DFT results

Q: What does MACE-MPA-0 (machine-learned potential) give for TaTi2W3 (space group P4/mmm)?
A: The elastic modulus C44 is 39.50 GPa, the Poisson's ratio (Hill) is 0.377, the polycrystalline P-wave velocity is 4.131 km/s, the polycrystalline shear wave velocity is 1.834 km/s and the elastic Debye temperature θ_D is 242.5 K.

Q: What does PET-OMat-S (machine-learned potential) give for VRuF6 (space group R-3)?
A: The elastic modulus C44 is 43.80 GPa, the Poisson's ratio (Hill) is 0.155, the polycrystalline P-wave velocity is 4.056 km/s, the polycrystalline shear wave velocity is 2.591 km/s and the elastic Debye temperature θ_D is 356.2 K.

Q: What does DFT (PBEsol) give for In4GaAs2Bi3 (space group R3m)?
A: The elastic modulus C44 is 15.71 GPa, the Poisson's ratio (Hill) is 0.329, the polycrystalline P-wave velocity is 3.128 km/s, the polycrystalline shear wave velocity is 1.578 km/s and the elastic Debye temperature θ_D is 164.8 K.

Task: estimate the DFT (PBEsol) result for HfNb3 (space group Fm-3m).
Answer: elastic modulus C44 24.51 GPa, free-carrier plasma energy averaged over all directions 7.880 eV, direction-averaged ρλ 4.224 10⁻¹⁶ Ω m², Poisson's ratio (Hill) 0.413, polycrystalline P-wave velocity 4.378 km/s and polycrystalline shear wave velocity 1.686 km/s

Task: estimate the MACE-MPA-0 (machine-learned potential) result for NiRh4Al5 (space group P4/m) (remark: doubtful: the cell is unstable against strain in DFT).
Answer: elastic modulus C44 113.8 GPa, Poisson's ratio (Hill) 0.291, polycrystalline P-wave velocity 6.493 km/s, polycrystalline shear wave velocity 3.527 km/s and elastic Debye temperature θ_D 494.9 K

Task: estimate the PET-OMAD-S (machine-learned potential) result for Mg2Zn3S4Se (space group R3m).
Answer: elastic modulus C44 16.90 GPa, Poisson's ratio (Hill) 0.340, polycrystalline P-wave velocity 5.160 km/s, polycrystalline shear wave velocity 2.542 km/s and elastic Debye temperature θ_D 307.3 K

Task: estimate the PET-MAD-S 1.6 (machine-learned potential) result for Mg6Pd2Cu (space group P-3m1).
Answer: elastic modulus C44 16.93 GPa, Poisson's ratio (Hill) 0.328, polycrystalline P-wave velocity 4.579 km/s, polycrystalline shear wave velocity 2.315 km/s and elastic Debye temperature θ_D 298.1 K

Q: What does PET-OMAD-S (machine-learned potential) give for KAgTe (space group P-6m2)?
A: The elastic modulus C44 is 7.84 GPa, the Poisson's ratio (Hill) is 0.274, the polycrystalline P-wave velocity is 3.031 km/s, the polycrystalline shear wave velocity is 1.690 km/s and the elastic Debye temperature θ_D is 177.3 K.

Q: What does DFT (PBEsol) give for MgHg2STe2 (space group P3m1)?
A: The elastic modulus C44 is 11.64 GPa, the Poisson's ratio (Hill) is 0.354, the polycrystalline P-wave velocity is 3.084 km/s, the polycrystalline shear wave velocity is 1.466 km/s and the elastic Debye temperature θ_D is 157.2 K.

Task: estimate the DFT (PBEsol) result for ScPd5S (space group P4/mmm).
Answer: elastic modulus C44 56.26 GPa, Poisson's ratio (Hill) 0.349, polycrystalline P-wave velocity 5.050 km/s, polycrystalline shear wave velocity 2.434 km/s and elastic Debye temperature θ_D 328.6 K

Q: What does MACE-MPA-0+D3(BJ) (machine-learned potential) give for LuGaAl2Se6 (space group R3m)?
A: The elastic modulus C44 is 10.97 GPa, the Poisson's ratio (Hill) is 0.308, the polycrystalline P-wave velocity is 3.532 km/s, the polycrystalline shear wave velocity is 1.862 km/s and the elastic Debye temperature θ_D is 214.8 K.

Task: estimate the rigid-ion Morse (force field) result for CaZrO3 (space group R-3).
Answer: elastic modulus C44 62.77 GPa, Poisson's ratio (Hill) 0.312, polycrystalline P-wave velocity 7.228 km/s, polycrystalline shear wave velocity 3.775 km/s and elastic Debye temperature θ_D 522.7 K

Q: What does PET-OMAD-S (machine-learned potential) give for Be3CdZn3S7 (space group R3m)?
A: The elastic modulus C44 is 26.42 GPa, the Poisson's ratio (Hill) is 0.310, the polycrystalline P-wave velocity is 5.758 km/s, the polycrystalline shear wave velocity is 3.020 km/s and the elastic Debye temperature θ_D is 385.7 K.

Task: estimate the MACE-MPA-0 (machine-learned potential) result for LuInS2 (space group P6_3/mmc).
Answer: elastic modulus C44 21.30 GPa, Poisson's ratio (Hill) 0.231, polycrystalline P-wave velocity 3.487 km/s, polycrystalline shear wave velocity 2.064 km/s and elastic Debye temperature θ_D 233.2 K

Q: What does PET-OMAD-S (machine-learned potential) give for InGaAlBSb4 (space group I-4)?
A: The elastic modulus C44 is 37.23 GPa, the Poisson's ratio (Hill) is 0.273, the calculated Vickers hardness (empirical relation) is 4.600 GPa, the polycrystalline P-wave velocity is 4.217 km/s, the polycrystalline shear wave velocity is 2.357 km/s and the elastic Debye temperature θ_D is 260.9 K.

Q: What does N12 give for RbAu3Si (space group R3m)?
A: The elastic modulus C44 is 22.17 GPa, the Poisson's ratio (Hill) is 0.357, the polycrystalline P-wave velocity is 3.004 km/s, the polycrystalline shear wave velocity is 1.417 km/s and the elastic Debye temperature θ_D is 166.9 K.

Task: estimate the PET-OMat-S (machine-learned potential) result for LiInS2 (space group R3m).
Answer: elastic modulus C44 11.08 GPa, Poisson's ratio (Hill) 0.296, polycrystalline P-wave velocity 3.985 km/s, polycrystalline shear wave velocity 2.147 km/s and elastic Debye temperature θ_D 249.3 K

Q: What does PET-OMat-S (machine-learned potential) give for LaAgBi2 (space group P4/nmm)?
A: The elastic modulus C44 is 28.86 GPa, the Poisson's ratio (Hill) is 0.278, the polycrystalline P-wave velocity is 2.979 km/s, the polycrystalline shear wave velocity is 1.651 km/s and the elastic Debye temperature θ_D is 178.8 K.

Q: What does PET-OMAD-S (machine-learned potential) give for Zr3AlCN (space group P-3m1)?
A: The elastic modulus C44 is 104.6 GPa, the Poisson's ratio (Hill) is 0.221, the polycrystalline P-wave velocity is 6.771 km/s, the polycrystalline shear wave velocity is 4.054 km/s and the elastic Debye temperature θ_D is 540.0 K.

Q: What does PET-OMAD-S (machine-learned potential) give for tetragonal PdO (space group P42/mmc)?
A: The elastic modulus C44 is 28.84 GPa, the Poisson's ratio (Hill) is 0.404, the polycrystalline P-wave velocity is 5.066 km/s, the polycrystalline shear wave velocity is 2.029 km/s and the elastic Debye temperature θ_D is 296.3 K.

Q: What does LDA+SOC give for PtPb2 (space group Fm-3m)?
A: The elastic modulus C44 is 13.59 GPa, the Poisson's ratio (Hill) is 0.403, the polycrystalline P-wave velocity is 2.914 km/s, the polycrystalline shear wave velocity is 1.177 km/s and the elastic Debye temperature θ_D is 137.0 K.

Q: What does PET-MAD-S 1.6 (machine-learned potential) give for RbNaMg2P2 (space group P4mm)?
A: The elastic modulus C44 is 12.62 GPa, the Poisson's ratio (Hill) is 0.203, the polycrystalline P-wave velocity is 4.529 km/s, the polycrystalline shear wave velocity is 2.767 km/s and the elastic Debye temperature θ_D is 310.2 K.

Q: What does DFT (PBEsol) give for LiTaOsPb (space group F-43m)?
A: The elastic modulus C44 is 83.01 GPa, the Poisson's ratio (Hill) is 0.337, the polycrystalline P-wave velocity is 4.179 km/s, the polycrystalline shear wave velocity is 2.071 km/s and the elastic Debye temperature θ_D is 273.5 K.

Q: What does PET-OMAD-S (machine-learned potential) give for AgCu5 (space group R32)?
A: The elastic modulus C44 is 41.90 GPa, the Poisson's ratio (Hill) is 0.364, the polycrystalline P-wave velocity is 4.674 km/s, the polycrystalline shear wave velocity is 2.159 km/s and the elastic Debye temperature θ_D is 313.8 K.